r2SCAN+rVV10 predicts that a surface Hf atom (bonded to 4 O and 4 F; 2.7 Å below the adsorbate-free surface's top heavy atom; one of 3 alike) beside intact adsorbed aniline on fluorinated m-HfO<sub>2</sub>(-111) at a coverage of 18.3 F atoms nm⁻² (0.76 nm⁻² coverage) (remark: the surface is metastable, as it has a lower form; a bond of the surface opens) has a shortest Hf–O bond length of 2.00 Å, a distance from Hf to its farthest bonded O neighbor of 2.16 Å, a shortest Hf–F bond length of 2.05 Å and a distance from Hf to its farthest bonded F neighbor of 2.45 Å.